Calculations on a Zr atom (in C4H12N2Zr; bonded to 2 N, and to 4 O of the surface) of the adsorbed product of the step O-H* + O-Zr(NMe2)3* → (O)2Zr(NMe2)2* + HNMe2 (earlier: Zr(NMe2)4 binds at O-H and loses NMe2 as HNMe2) on hydroxylated m-ZrO₂(1̄11) slab with 4.5 bridge-bonded OH per nm² of surface (at a coverage of 0.75/nm²) with HSE06 ΔSCF on r2SCAN+rVV10 geometries (remark: not checked against measurements; the product may have lower forms; less sure for a transition metal in a compound) yield a core-level Zr 3d5/2 binding-energy shift (relative to Zr bonded to 4 N in gaseous Zr(NMe2)4) of -0.08 eV.

With r2SCAN ΔSCF on r2SCAN+rVV10 geometries, we obtain for a Zr atom (in a molecule with no bond to the surface; bonded to 3 N and 5 C) of intact adsorbed ZrCp(NMe2)3 on α-cristobalite SiO2(101) with 2.4 OSiMe3 and 2.4 OH per nm² (coverage 0.61 per nm²) (remark: not checked against measurements; one of several forms of this termination; less sure for a transition metal in a compound) a core-level Zr 3d5/2 binding-energy shift (relative to Zr bonded to 3 N and 5 C in gaseous ZrCp(NMe2)3) of -0.72 eV, an initial-state part of the Zr 3d5/2 shift (relative to Zr bonded to 3 N and 5 C in gaseous ZrCp(NMe2)3) of -0.12 eV and a final-state (screening) part of the Zr 3d5/2 shift (relative to Zr bonded to 3 N and 5 C in gaseous ZrCp(NMe2)3) of -0.60 eV.

Calculations on a Zr atom (in C11H24N3Zr; bonded to 3 N and 5 C, and to O of the surface) of reacted ZrCp(NMe2)3 (turned into C11H24N3Zr (with H from the slab, on O)) on (0001) surface of β-Si₃N₄ with OH and NH coverages of 6.0 and 6.0 nm⁻² (at a coverage of 0.67/nm²) with HSE06 ΔSCF on r2SCAN+rVV10 geometries (remark: not checked against measurements; the surface is metastable, as it has a lower form; other products may be lower; less sure for a transition metal in a compound) yield a core-level Zr 3d5/2 binding-energy shift (relative to Zr bonded to 3 N and 5 C in gaseous ZrCp(NMe2)3) of 0.63 eV.

With HSE06 ΔSCF on r2SCAN+rVV10 geometries, we obtain for a Zr atom (bonded to 4 N, and to O of the surface) of intact adsorbed Zr(NEtMe)4 on am-Al₂O₃ with a surface OH concentration of 7.2 per nm² (at a coverage of 0.45/nm²) (remark: not checked against measurements; one small patch, and a learned potential made the glass; the surface is metastable, as it has a lower form; at best metastable, as a reacted form is lower; a bond of the surface opens; less sure for a transition metal in a compound) a core-level Zr 3d5/2 binding-energy shift (relative to Zr bonded to 4 N in gaseous Zr(NEtMe)4) of 0.82 eV.

Calculations on a Zr atom (bonded to 4 N, and to Cu of the surface) of intact adsorbed Zr(NMe2)4 on clean Cu(111) surface (at a coverage of 0.67/nm²) with RPBE ΔSCF on r2SCAN+rVV10 geometries (remark: not checked against measurements; less sure for a transition metal in a compound) yield a core-level Zr 3d5/2 binding-energy shift (relative to Zr bonded to 4 N in gaseous Zr(NMe2)4, after adding the adsorbate-free surface's work function) of -0.15 eV.